4H-silicon carbide (P6_3mc), complex formed by a vanadium-for-silicon substitution and a chlorine-for-carbon substitution, on the quasi-cubic site of C and the quasi-cubic site of Si, net spin 2 μB at charge +2 and 3 μB at charge +1; HSE06 (remark: the spin is unsure); ΔQ (+2/+1) 1.49 amu^½ Å; max. atomic displacement, +2/+1 0.26 angstrom